Computed values

## HfZrO4 [Pc], Mg on Hf's site next to W on Hf's site, polar orthorhombic phase, Hf and Zr in alternate (001) planes, charge -1, spin 1/2, about C1 symmetry
DD-PBE0 on HSE06 geometries results
net spin magnetization summed over all Hf sites: 0.01 electrons
net spin magnetization summed over all Mg sites: 0.00 electrons
net spin magnetization summed over all O sites: 0.21 electrons
net spin magnetization summed over all W sites: 0.74 electrons
net spin magnetization summed over all Zr sites: 0.04 electrons

## the transition state of the gas-phase ligand exchange GaH(CH3)2 + AlH3 → GaH2(CH3) + AlH2(CH3), singlet path, step 2 of 2
ωB97X-D3(BJ) results
d(Al–C) for the bond formed by the reaction: 1.97 Å
Al-C MBO (bond formed on reaction): 1.00

## zinc blende gallium phosphide, erbium substitutional on gallium (Er_Ga), with the pure elements as reservoirs
rev-vdW-DF2 with HSE06 band edges results
remark: the guest's 4f shell is frozen; not checked against measurements
midgap formation energy: 0.04 eV
stable charge state q at midgap EF: 0.00 e

## Ge–Si bond oxidation by aqueous H₂O₂/HF in the GeH₃-SiH₃ cluster model of SiGe, 3 further explicit waters, etchant at 1 mol/L, its parts already together, multistep oxidation
ωB97M-V/SMD//B3LYP-D4 results
remark: this method missed its lab check; ωB97M-V's barriers for Ge and SiGe are far above those from measured etch rates
gas-phase electronic component of the free-energy barrier at 25 °C: 111.5 kJ mol⁻¹
implicit-solvent correction to the activation free energy at 25 °C: -25.2 kJ mol⁻¹
contribution of the zero-point energy change to the free energy of activation at 25 °C: -4.8 kJ mol⁻¹
thermal enthalpy contribution to the Gibbs free energy of activation at 25 °C: 0.6 kJ mol⁻¹
entropic contribution (−TΔS‡) to the Gibbs free energy of activation at 25 °C: 46.3 kJ mol⁻¹

## La₂O₃(0001) (hexagonal), starting from the bare surface, with 3.3 O per square nanometre exchanged for 2 F apiece, reaction O(surface) + F2(g) → 2 F(surface) + 1/2 O2(g), 1.20 nm² cell
HSE06//r²SCAN+rVV10 results
remark: not checked against measurements; a rebuilt layer, which a real surface needn't reach
coverage-averaged reaction energy, 0 → this coverage: -6.47 eV

## P substituting for Cu at the coincidence interface of Al-terminated θ-CuAl2(001) with Ti(0001), one solute atom per 1.08 nm², matched at 3:15 surface cells, rotated by 15°, Ti strained by 0.1% and -3.6%
RPBE results
remark: not checked against measurements; an idealized interface, with no sites tried inside the Ti; the partner has distorted; the interface was relaxed in a higher electronic state; the solute relaxes over 1 Å off that site
E_seg,min (from a substitutional site in bulk CuAl₂, negative if bound): -1.76 eV

## H solute at the Σ9 (114)[11̄0] STGB in fcc Rh, interstitial, 0.82 solute atoms per nm²
PBEsol + Landauer transport results
remark: the same calculation in r2SCAN missed its lab check on pure metals' clean boundaries; may not be converged
excess specific resistance relative to the clean boundary: 0.005 fΩ m²
areal resistance: 0.424 fΩ m²
electron reflection coefficient R (mean): 49.9 %
Landauer G/A: 1.179 ×10¹⁵ S/m²

## α-alumina [R3̄c, rhombohedral], silver substitutional on aluminum (Ag_Al), charge 0, spin 1, about C3 symmetry, nucleus: O with 4 Al at 1.85 to 1.97 Å, 4.73 Å from the atom with the most spin, mean of 3 alike
PBEsol on HSE06 geometries results
¹⁷O isotropic hyperfine coupling constant: -1.59 MHz
A_dip(¹⁷O) (A∥ = A_iso + 2A_dip): -1.36 MHz
¹⁷O nuclear quadrupole coupling e²Qq/h: 2.27 MHz
∫(ρ↑ − ρ↓) dV over the atom's Voronoi cell: 0.016 electrons